Computed values

## Mg$_2$Sc$_2$Ni [Fmmm]
PBEsol+DMFT results
maximum long-time d-shell magnetic moment in the paramagnetic phase: 0.067 μ_B
largest instantaneous d-electron local moment: 1.013 μ_B
quasiparticle mass renormalisation: 1.071

## Sc$_3$ZnC [P6$_3$/m], at the lattice parameters of Sc$_3$ZnO
DFT-LDA results
D(E) averaged from about 0.2 eV below to about 0.2 eV above E$_F$: 0.710 states/eV per atom

## B2 MnPd, -1% equibiaxial strain in (110)
r2SCAN meta-GGA results
remark: not the ground state
lowest ω$_{opt}$(Γ) (< 0 if imaginary): 198.2 cm-1

## Ti3W5 [I-4m2]
r2SCAN meta-GGA results
300 K lattice-scattering resistivity in the basal plane: 19.39 micro-ohm cm
c-axis electron-phonon resistivity at room temperature: 45.62 micro-ohm cm
electron-phonon coupling strength λ: 0.590
mean free path of electrons at room temperature: 3.794 nm

## NaC$_2$O$_2$ [C2/m]
DFT (PBEsol) results
⟨d$_{NN}$⟩ (Na site, 6-fold coordination): 2.447 Å

## RhCo4 [R-3m]
PET-OMat-S (machine-learned potential) results
remark: without LO-TO splitting
ω$_{max}$(Γ): 260 cm-1

## Ba$_2$Sr$_2$O$_3$ [Cmm2]
HSE06 hybrid DFT results
average bond length from Sr to its 3 closest atoms: 2.432 Å

## VTl2F4 [I4/mmm]
LDA+SOC results
magnetization M: 0.4 μB per atom

## Ba$_3$PtO$_4$ [I4/mmm]
HSE06 hybrid DFT results
computed smallest valence-to-conduction band gap at the same k-point: 3.098 eV

## Y2Cu2In [Immm], on the lattice of Y2Ir2In
DFT (PBEsol) results
electron-phonon coupling strength λ: 0.439
mean free path of electrons at room temperature: 4.137 nm

## Y$_2$Ru$_2$Ga [Immm]
HISS results
D(E) averaged from about 0.2 eV below to about 0.2 eV above E$_F$: 0.379 states/eV per atom
shear modulus (VRH average): 43.93 GPa
Hill Young's modulus E$_H$: 117.7 GPa
isotropic Poisson ratio (VRH): 0.339
polycrystalline longitudinal sound velocity: 4.892 km s⁻¹
transverse wave speed c$_T$ in a polycrystalline solid: 2.414 km s⁻¹

## CsRbLa2O4 [P-6m2], -1.5% biaxial strain in the (0001) plane
WC results
mean in-plane stress σ$_∥$ (positive = tensile): -3.010 GPa